Simulation summary

HfSiTe$_{4}$(110) surface (Cmc2$_{1}$), d$_{slab}$ = 11.4 Å
functional: GGA-PBE
calculated band gap: 0.52 eV

InBr (Cmcm), sheet, 1 layer
functional: rev-vdW-DF2
electron affinity: 2.67 eV

w-BN (P6$_{3}$mc), neutral H interstitial defect, 36-atom supercell
functional: GGA-PBEsol
largest shift of a host atom: 0.399 Å

aluminum chloride (AlCl3) (C2/m), free-standing 2D crystal, 1 layer
functional: PET-OMat-S+D3(BJ) (machine-learned potential)
formation energy: -1.78 eV per atom

ordered CdS$_{0.6}$Se$_{0.4}$ (Cm), neutral missing Cd atom (site 1 of 5), 30-atom supercell
functional: PBEsol+D3(BJ)
remark: doubtful
net spin moment of the cell: 0.398 μB
largest spin moment on one atom: 0.096 μB

GaSe, sheet
functional: GGA-PBEsol
ionization energy: 5.84 eV

AgAlSeTe (C2)
functional: HSE06 hybrid DFT
calculated band gap: 1.99 eV

Si (Ia-3), substitutional Al atom, sublattice concentration 1/32
functional: GGA-PBE
substitution energy: 0.43 eV

Ga$_{2}$AlPAs$_{2}$(010) surface (Imm2), d$_{slab}$ = 4.0 Å
functional: HSE06@PBE
electron affinity: 3.26 eV

TiCo$_{2}$Mn (Fm-3m)
functional: RPBE
remark: doubtful
density of states within about 0.2 eV of the Fermi level: 0.449 states/eV per atom
spin polarisation near the Fermi level: 48.72 %

anti-K2NiF4-type Ca$_{4}$Bi$_{2}$O(100) surface, d$_{slab}$ = 7.1 Å
functional: r2SCAN meta-GGA
calculated band gap: 0.00 eV

Ba2SrWO6 (R-3), neutral W-on-Ba antisite, 30-atom cell
functional: BLYP
calculated widest gap near the Fermi level: 1.352 eV
calculated gap between filled and empty levels: 0.237 eV

SnGeSb$_{2}$Te$_{5}$ (Cm)
functional: r2SCAN meta-GGA
volume: 32.9 Å³ per atom

Al2In2Sb3N (Cmm2)
functional: DFT-LDA
calculated band gap: 0.00 eV

Al$_{3}$PAs$_{2}$(11-20) surface (P3m1), d$_{slab}$ = 10.0 Å
functional: PBE+D3(BJ)
electron affinity: 4.56 eV

ordered InSb$_{0.5}$P$_{0.5}$ (P-4m2)
functional: MACE-MPA-0+D3(BJ) (machine-learned potential)
elastic Debye temperature: 201.2 K